Calculated properties

Within r2SCAN+rVV10 and r2SCAN, silver metaborate (AgBO$_2$) (C2/c) is found to have a frequency ω of the strongest infrared-active mode of 842 cm^-1, an intensity of the strongest infrared line of 1344 km/mol, an IR intensity summed over all modes of 2626 km/mol and a highest infrared-active longitudinal optical mode frequency of 1157 cm^-1.

NaInBr4 (P212121) was studied in r2SCAN+rVV10 and r2SCAN, where its frequency ω of the strongest infrared-active mode equals 229 cm^-1, its intensity of the strongest infrared line equals 73.9 km/mol, its IR intensity summed over all modes equals 543 km/mol and its highest infrared-active longitudinal optical mode frequency equals 249 cm^-1.

Within DFT-r2SCAN, Ca2Pb (Pnma) is found to have a frequency ω of the strongest infrared-active mode of 117 cm^-1, an intensity of the strongest infrared line of 229 km/mol, an IR intensity summed over all modes of 697 km/mol and a highest infrared-active longitudinal optical mode frequency of 190 cm^-1.

rhombohedral aluminium fluoride was studied in DFT-r2SCAN, where its frequency ω of the strongest infrared-active mode equals 651 cm^-1, its intensity of the strongest infrared line equals 514 km/mol, its IR intensity summed over all modes equals 1474 km/mol and its highest infrared-active longitudinal optical mode frequency equals 805 cm^-1.